Simulation summary

Compound & Space group & Case & Theory & Remark & Result & measured \\
\hline
Pt3Sn4Se4 & P1 & - & DFT-r2SCAN & - & K0 61 GPa & - \\
MgTi4S8 & F-43m & - & DFT-r2SCAN & - & volume 20.0 Å³ per atom & - \\
Nd2GaAlO6 & P21/c & (010) facet & DFT-r2SCAN & - & surface energy 1.56 J m-2 & - \\
TiW4C5 & R-3m & - & DFT-r2SCAN & - & formation energy from the elements -0.30 eV/atom & - \\
V2WRe4Al & I4/mmm & (101) facet & DFT-r2SCAN & - & surface energy 3.52 J m-2 & - \\
Rb3Rh3Sn4O14 & P1 & (100) facet & DFT-r2SCAN & - & surface energy 0.36 J m-2 & - \\
Nb2AuN & Cmcm & (130) facet & DFT-r2SCAN & - & WF 3.90 eV & - \\
AgReO3 & Pn-3 & - & DFT-r2SCAN & - & volumetric mass density 8.66 g cm⁻³; ΔE vs. competing phases 219 meV per atom; E_coh per atom 4.98 eV/atom; Fermi-level density of states 0.31 per eV per atom & - \\
eulytine (bismuth orthosilicate) & - & neutral O vacancy (V_O), under oxygen-rich conditions & DFT-r2SCAN & - & formation energy E_f 4.96 eV & - \\
Ra3TeO6 & P-1 & - & derived from HSE06, and from the study of self-trapping (r2SCAN, with the carrier's self-interaction removed), with any spin-orbit correction & - & calculated energy gap, corrected for any spin-orbit coupling, minus the depth of the self-trapped electron state below the CBM 2.32 eV & - \\
SrScZr2N4 & R-3m & - & DFT-r2SCAN & - & shear elastic modulus 142 GPa; Young's modulus 343 GPa & - \\
wurtzite-kesterite silver zinc tin sulfide & - & (110) facet & r2SCAN+rVV10 & - & surface energy 0.42 J m-2 & - \\
Lu5MgSc5SiO18 & Cm & (130) surface & DFT-r2SCAN & - & surface energy 1.05 J m-2 & - \\
TlCl3 & Pnnm & - & r2SCAN+rVV10 & - & magnetic moment per atom 0.00 μ_B/atom & - \\
La23RuO26(O2)11 & Pm & - & DFT-r2SCAN & the magnetic order is undecided & maximum atomic magnetic moment μ_max 1.46 Bohr magnetons; μ_0M_s 0.03 T; E(lowest non-FM order) − E(FM) 0.0 meV per magnetic atom & - \\
CdSc4Hf(AsO4)6 & C2 & - & DFT-r2SCAN & - & magnetic moment per atom 0.00 μ_B/atom & - \\
Y11AgNb3ReO28 & P1 & - & DFT-HSE06 & - & calculated band gap with SOC 1.57 eV; volumetric mass density 5.67 g cm⁻³; ΔE vs. competing phases 41 meV per atom & - \\
ilmenite-type manganese metagermanate & - & - & r2SCAN+U & - & magnetic moment per atom 0.00 μ_B/atom & - \\
CsNb12C8Se8 & P-3m1 & - & DFT-r2SCAN & - & volumetric mass density 6.02 g cm⁻³; ΔE vs. competing phases 42 meV per atom; E_coh per atom 6.32 eV/atom; Fermi-level density of states 0.36 per eV per atom & - \\
Ca5Sc2O8 & C2/m & - & DFT-r2SCAN & - & magnetic moment per atom 0.00 μ_B/atom & - \\
MgSn(BO3)2 & R-3 & (10-14) facet & DFT-r2SCAN & - & ionization potential (IP) 7.13 eV & - \\
YMo19O59 & P1 & - & r2SCAN+U & - & volume 14.0 Å³ per atom & - \\
Sr3P2H4 & C2/m & - & r2SCAN+rVV10 & - & E_coh per atom 3.26 eV/atom & - \\
potassium dihydrogen vanadate & P212121 & - & DFT-r2SCAN & - & magnetic moment per atom 0.00 μ_B/atom & - \\
calcium peroxide & C2/c & spin-unpolarized & DFT-r2SCAN & - & volumetric mass density 3.24 g cm⁻³; E_coh per atom 4.75 eV/atom & CaO2 (I4/mmm): density 3.23 g/cm³ \\
V4O7 & P-1 & (112) surface & DFT-r2SCAN & - & ionization potential (IP) 5.19 eV & - \\
Na2Pt2B & P4/mbm & - & DFT-r2SCAN & - & volumetric mass density 9.29 g cm⁻³; E_coh per atom 4.36 eV/atom; Fermi-level density of states 0.151 per eV per atom & - \\
GaSe2 & P-1 & - & r2SCAN+D4 & - & magnetic moment per atom 0.00 μ_B/atom & - \\
Ba10O(PO4)6 & P-6 & - & DFT-r2SCAN & - & formation energy from the elements -3.11 eV/atom & - \\
ScTiCo2Si2 & Pmn21 & - & DFT-r2SCAN & - & formation energy from the elements -0.75 eV/atom & - \\
Pr3Sm2Ge3 & P4/m & (121) surface & DFT-r2SCAN & - & surface energy 0.97 J m-2 & - \\
Ti5Re3Ru & P3m1 & - & DFT-r2SCAN & - & K0 208 GPa & - \\